First-principles data

With MACE-MPA-0 (machine-learned potential), we obtain for tetragonal Pd$_{5}$Y$_{2}$Ge$_{2}$ [No. 123] a Hill shear modulus of 38.03 GPa, a Hill Young's modulus E$_{H}$ of 102.7 GPa, a c$_{11}$ of 152.7 GPa, a c$_{12}$ of 78.39 GPa, a c$_{13}$ of 101.5 GPa and a c$_{33}$ of 167.2 GPa.